First-principles data

At the PBE level, the (001) surface plane of scheelite-type BaWO4 (thickness t = 9.7 Å) shows a calculated E_gap of 4.5 eV.
At the r2SCAN level, the (010) surface of Ta3NbC4 (C2/m) (6.3 Å film) shows a density of states within about 0.2 eV of the Fermi energy of 0.372 states/eV per atom.
At the LDA level, a free-standing 2D crystal of ZrSnS4 (zirconium tin sulfide) (P2/m, #10) (1-layer) shows a cleavage energy E_cl of 0.3 J/m2.
At the PBE level, hafnon (HfSiO4) shows an E_form of -3.1 eV per atom. When it is measured, the formation enthalpy is -2050.6 kJ/mol (hafnon (zircon structure), 298 K, drop solution calorimetry).